When the reaction Mo(Cp)* + O* → Mo(cyclo[CCHCHCHCH])* + OH* on Mo(111) is calculated with r2SCAN+rVV10//rev-vdW-DF2 (remark: this method puts whole depositions too far uphill), the reaction energy (each species adsorbed separately) is 0.83 eV. We ran optB88-vdW//r2SCAN+rVV10 on the reaction Hf(OtBu)4 → C16H35HfO4* + H* (by C-H scission; Hf(OtBu)4 = tetrakis(tert-butoxo)hafnium) at a full inhibitor layer of (dimethylamino)trimethylsilane (bound by SiMe3(NMe2) → SiC5H14N* + ½ H2; 1.9 per nm²), less one molecule per cell, on bare Ru(0001) (1.57 nm² cell) (remark: not checked against measurements; the inhibitors move aside, over an unknown barrier) and found that its reaction energy (from the separated reactants to the adsorbed products) is -1.27 eV.